Crystal	Symmetry	System	Method	Remark	Result	experiment
Pt₂Mg	I4₁/amd	neutral platinum-on-magnesium antisite defect, 24-atom cell	hybrid DFT (HSE06)	-	N(E) within ~0.4 eV of EF 0.385 states/eV per atom	-
ordered Cd₀.₅Hg₀.₅S	I-42d	neutral copper at an interstitial site, 32-atom cell, from the pure elements	DFT-LDA	doubtful: it includes the strain energy of another functional's geometry	ΔEf 1.09 eV	-
In₃Ti (100) surface	I4/mmm	4.2 Å film	DFT (r2SCAN)	doubtful	N(E) within ~0.2 eV of EF 0.893 states/eV per atom	-
BiZr₂Sc	Cmcm	-	PET-OMAD-S (machine-learned potential)	-	V/N 23.4 Å3/atom	-
Ti5Ga2Sn	Fmmm	neutral Sn-on-Ti antisite (site 3 of 3), 32-atom cell, from the pure elements	BEEF-vdW	doubtful: it includes the strain energy of another functional's geometry	ΔEf 1.28 eV	-
Hg₃MnSe₄	P-43m	gold replacing manganese, 1 in 4	DFT (r2SCAN)	-	N(E) within ~0.4 eV of EF 0.203 states/eV per atom; DOS spin polarization near EF 46.71 %; net μ_spin per cell 13.99 μB; maximum local spin moment 4.327 μB	-
PtTi₂	I4/mmm	-	DFT (r2SCAN)	-	N(E) within ~0.4 eV of EF 0.645 states/eV per atom	-
chromium tetraphosphide (CrP₄)	C2/c	-	DFT (PBEsol)	-	V/N 14.5 Å3/atom	-
CuNiSr₂ (10-10) surface	P6₃/mmc	7.2 Å film	HSEsol	-	WF 2.85 eV	-
Sn₃CdPb₂S₆	P-1	neutral tin monovacancy (5-fold site), 36-atom cell, from the pure elements	DFT (PBEsol)	-	ΔEf 1.23 eV	-
Li2CoSnS4	Pc	neutral Sn vacancy, 32-atom cell	DFT-LDA	-	calculated energy of the lowest unoccupied state relative to the highest occupied state 0.000 eV	-
AlZnAg₂F₇	Imma	cadmium replacing silver (8-fold site), 1 in 8	MACE-MPA-0+D3(BJ) (machine-learned potential)	-	substitution energy E_sub -1.41 eV	-
Zn₄Mg₇Ca₃	C2/m	indium replacing magnesium (3-fold site), 1 in 21	DFT (r2SCAN)	-	substitution energy E_sub -0.61 eV	-
CuUPO (100) surface	P4/nmm	7.4 Å film	DFT (PBEsol)	-	N(E) within ~0.2 eV of EF 1.217 states/eV per atom; DOS spin polarization near EF 90.32 %; maximum local spin moment 1.545 μB	-
ordered TiPdAuIn₀.₅Al₀.₅	P-4m2	-	BEEF-vdW	-	N(E) within ~0.4 eV of EF 0.623 states/eV per atom	-
bismuth orthoniobate (BiNbO₄)	Cmc2₁	(110) slab, 7.6 Å film	DFT (r2SCAN)	-	calculated band gap 2.90 eV	bulk BiNbO4 (phase not stated): band gap 2.6 eV
uranium nitride chloride (UNCl)	P4/nmm	tantalum replacing uranium, 1 in 8	optB86b-vdW+U	-	net μ_spin per cell 15 μB; maximum local spin moment 2.058 μB	-
Al₄GaInAs₆	P3m1	-	DD-RSH-CAM	-	calculated maximum bandgap in the neighbourhood of the Fermi energy 1.483 eV; calculated energy of the lowest unoccupied state relative to the highest occupied state 1.483 eV	-
Zr₂HfSrN₄	R3m	neutral hafnium monovacancy, 32-atom cell	r²SCAN+SOC	-	N(E) within ~0.4 eV of EF 0.178 states/eV per atom	-
Ga₄In₃PAs₆	R3m	neutral gallium-on-indium antisite defect (site 1 of 3), 42-atom cell	r²SCAN-L	-	calculated energy of the lowest unoccupied state relative to the highest occupied state 0.077 eV	-
Cu₃Ag₄Co	P3m1	-	EAM (force field)	-	C44 30.92 GPa; Poisson's ratio (Voigt–Reuss–Hill average) 0.364	-
Bi₃Pd₁₂Zr	P4/mmm	neutral bismuth monovacancy (site 2 of 2), 32-atom cell	DFT (r2SCAN)	-	mean outward displacement of first-shell atoms from the defect site -0.067 Å; maximum host-atom displacement 0.217 Å	-
Zn₅MgS₅Se	Pm	gold replacing zinc (site 3 of 5), 1 in 20	vdW-DF2	-	net μ_spin per cell 0.998 μB; maximum local spin moment 0.236 μB	-
Cd₃PbSSe₃	Pmm2	-	SCAN+rVV10	-	ΔEf -0.57 eV/atom	-
AuPt (101) surface	P4/nmm	10.6 Å film	hybrid DFT (HSE06)	doubtful: it includes the strain energy of another functional's geometry	E_surf 1.27 J/m²	-
Sr3CaS4	P4/mmm	(110) surface, 14.7 Å film	HISS	-	ionization potential (IP) 5.54 eV	-
HgNa₃F₆	R3	indium replacing mercury, 1 in 4	DFT (r2SCAN)	doubtful: the average over energy may be far from the value at the Fermi level itself, and can even change the other way	N(E) within ~0.4 eV of EF 0.415 states/eV per atom	-
CdSn4Te5	I4	(110) surface, 7.0 Å film	r²SCAN+SOC	-	conduction band minimum below the vacuum level 3.82 eV	-
MgHfSb	P4/nmm	(001) surface, 7.3 Å film	DFT (PBEsol)	doubtful	N(E) within ~0.2 eV of EF 0.319 states/eV per atom	-
TaPt3Ni	C2/c	-	SevenNet-0 (machine-learned potential)	-	V/N 15.2 Å3/atom	-
Ag₄NaCl₅ (100) surface	I4/mmm	3.9 Å film	DFT (PBEsol)	-	ionization potential (IP) 5.94 eV	-
RbCrVCl6	-	(11-20) film, about 9 Å thick, with I for the outermost Cl	DFT (r2SCAN)	-	ionization potential (IP) 5.50 eV	-